DFT results

GGA-PBEsol run on Sr5Si2As in I4/mcm, neutral As_i defect, 32-atom cell (remark: doubtful: it relaxed to a cell whose proportions differ from the given one's by over 8%) finished: density of states within about 0.4 eV of the Fermi energy = 0.367 states/eV per atom